DFT results

According to r2SCAN+U, triclinic Na3Mn5Ge6O20 (P-1, No. 2) has a site magnetic moment (max.) of 4.21 Bohr magnetons, a Js of 0.00 T and an E(lowest non-FM order) − E(FM) of -8 meV per magnetic atom.